Simulation summary

r2SCAN+rVV10 gives the (010) surface of SnGe4Te5 in Immm (ending in SnGe4Te5 over SnGe4Te5) a mean in-plane tensile surface stress of -0.1 N/m.

hybrid DFT (HSE06) gives a substitutional Cl impurity at the O site in Ba<sub>4</sub>Ta<sub>2</sub>O<sub>9</sub> in P6<sub>3</sub>/m (12i position, fractional coordinates 0.11, 0.36, 0.61) (remark: further charges may be stable) a (0/1+) charge transition level above the VBM of 4.33 eV, a (0/1+) charge transition level below the CBM of 1.26 eV, a (1-/0) charge transition level above the VBM of 4.87 eV and a (1-/0) charge transition level below the CBM of 0.72 eV.

DD-RSH-CAM gives interstitial S in HfOS in P2<sub>1</sub>3 a (0/2+) charge transition level above the VBM of 0.91 eV, a (0/2+) charge transition level below the CBM of 3.45 eV, a (2-/0) charge transition level above the VBM of 3.32 eV and a (2-/0) charge transition level below the CBM of 1.04 eV.

r2SCAN with HSE06 band edges gives a substitutional N impurity at the O site in SrSnV<sub>2</sub>O<sub>8</sub> in C2/c (Wyckoff position 8f (0.23, 0.23, 0.21), at the chemical potential limit most favorable to the defect) (remark: further charges may be stable) a formation energy at the VBM for charge state +3 of -0.28 eV, a formation energy at the VBM for charge state +2 of 0.29 eV, a formation energy at the VBM for charge state +1 of 2.37 eV, a formation energy at the VBM for charge state 0 of 4.25 eV and a formation energy at the VBM for charge state -1 of 6.62 eV.

PBE0 predicts that a substitutional C impurity at the O site neighboring a substitutional Cl impurity at the O site in beta-Ga<sub>2</sub>O<sub>3</sub> (remark: C_O–Cl_O(+5) may not be converged; the host may rearrange around C_O–Cl_O(+5)) has a binding energy E<sub>b</sub> (C<sub>O</sub>[4+] + Cl<sub>O</sub>[1+] -> (C<sub>O</sub>–Cl<sub>O</sub>)[5+], positive means attraction) of -1.06 eV.

hybrid DFT (HSE06) gives a substitutional La impurity at the Hf site neighboring a substitutional Si impurity at the Hf site in ordered Hf<sub>0.5</sub>Zr<sub>0.5</sub>O<sub>2</sub> in Pc (ordered alloy) (remark: some electrons of La_Hf–Si_Hf(-3) may be the host's own; some electrons of Si_Hf(-2) may be the host's own) a binding energy E<sub>b</sub> (La<sub>Hf</sub>[1-] + Si<sub>Hf</sub>[2-] -> (La<sub>Hf</sub>–Si<sub>Hf</sub>)[3-], positive means attraction) of -0.02 eV.

r2SCAN with HSE06 band edges predicts that a substitutional N impurity at the S site in Ag<sub>2</sub>MgGeS<sub>4</sub> in I-4 has a (1-/0) charge transition level above the VBM of 0.91 eV and a (1-/0) charge transition level below the CBM of 1.51 eV.

hybrid DFT (HSE06) predicts that a substitutional Nd impurity at the Cu site in I-Cu<sub>2</sub>WS<sub>4</sub> in I-42m (remark: further charges may be stable; 4f levels left out) has a (1+/2+) charge transition level above the VBM of 1.03 eV, a (1+/2+) charge transition level below the CBM of 1.30 eV, a (0/1+) charge transition level above the VBM of 1.93 eV and a (0/1+) charge transition level below the CBM of 0.40 eV.

r2SCAN+rVV10 gives the (111) surface of PbS in Cmcm (ending in PbS over PbS) a change in distance of the outermost S atoms from the slab midplane on relaxation of -0.05 Å and a change in distance of the outermost Pb atoms from the slab midplane on relaxation of -0.14 Å.

DFT (r2SCAN) gives Zr2CO in R3m a Zr–C nearest-neighbor distance of 2.23 Å and a Zr–O nearest-neighbor distance of 2.40 Å.

r2SCAN+rVV10 gives UTeO<sub>5</sub> in Pbcm a 1L electron affinity of 4.41 eV, a geometric thickness of one layer (without vdW radii) of 3.73 Å, a bulk interlayer spacing of 5.26 Å and a shortest interlayer contact of 2.75 Å.

DD-RSH-CAM gives interstitial H in ScWN<sub>3</sub> in P2<sub>1</sub>/m (remark: further charges may be stable) a (1-/1+) charge transition level above the VBM of 2.84 eV and a (1-/1+) charge transition level below the CBM of 0.06 eV.

hybrid DFT (HSE06) predicts that a substitutional Dy impurity at the Ca site in pseudowollastonite (CaSiO<sub>3</sub>) in C2/c (4e (0, 0.0, 0.25)) (remark: 4f levels left out) has a (1-/1+) charge transition level above the VBM of 6.11 eV and a (1-/1+) charge transition level below the CBM of 0.43 eV.

hybrid DFT (HSE06) predicts that a (10-1)-oriented surface of CuAs<sub>2</sub> in P2<sub>1</sub>/c (top layer Cu, then As, from the bulk band edges) has a conduction band minimum below the vacuum level of 4.0 eV.

r2SCAN+rVV10 with HSE06 band edges predicts that a substitutional N impurity at the O site in anti-CdCl2-type Cs<sub>2</sub>O (Δμ at the growth limit of lowest defect ΔH<sub>f</sub>) has a formation energy for E<sub>F</sub> in the middle of the band gap of 2.34 eV.

r2SCAN+rVV10 with HSE06 band edges predicts that K on Ba's site in BaYAgTe3 in Cmcm (in the growth that favours it most) has a formation energy for E<sub>F</sub> in the middle of the band gap of -0.34 eV.

r2SCAN with HSE06 band edges gives interstitial Fe in α-AlF<sub>3</sub> in R-3c an emission bandwidth at 300 K for hole capture by a center of charge +1 of 0.79 eV.

DFT (r2SCAN) predicts that C on N's site next to O on N's site in BN in F-43m has a binding energy E<sub>b</sub> (C<sub>N</sub>[0] + O<sub>N</sub>[1+] -> (C<sub>N</sub>–O<sub>N</sub>)[1+], positive means attraction) of 0.18 eV and a binding energy E<sub>b</sub> (C<sub>N</sub>[1-] + O<sub>N</sub>[1+] -> (C<sub>N</sub>–O<sub>N</sub>)[0], positive means attraction) of 0.84 eV.

r2SCAN+rVV10 gives a (100)-oriented surface of RbBa<sub>4</sub>Sb<sub>3</sub>O in I4/mcm (top layer 2 Ba, then Sb) a change in distance of the outermost Ba atoms from the slab midplane on relaxation of -0.21 Å.

hybrid DFT (HSE06) predicts that a (110)-oriented surface of Ag<sub>2</sub>CdSiTeS<sub>3</sub> in Cm (top layer a half-occupied layer of Cd, then S, from the bulk band edges) has an ionization potential of 5.9 eV.

DFT (r2SCAN) gives zinc blende ZnSe in F-43m a Zn–Se nearest-neighbor distance of 2.45 Å.

hybrid DFT (HSE06) predicts that a (100)-oriented surface of Mg<sub>2</sub>V<sub>3</sub>O<sub>8</sub> in C2/m (top layer Mg, then 2 O, from the bulk band edges) has an ionization potential of 5.3 eV.

r2SCAN with HSE06 band edges predicts that a substitutional Cl impurity at the O site in m-LaNbO<sub>4</sub> (crystallographic site 8f, atomic coordinates (0.24, 0.47, 0.18)) (remark: further charges may be stable) has an unpaired-spin count for q = +1 of 0.00 and an unpaired-spin count for q = 0 of 1.

DFT (r2SCAN) predicts that a random alloy of YSi0.25Co0.75 in Cmcm has a ΔE<sub>mix</sub> of 24.8 meV atom⁻¹, a mixing enthalpy interaction parameter of 0.264 eV per shared site, a density ρ of 5.47 g/cm³ and a volume expansion relative to Vegard's rule of 0.8 %.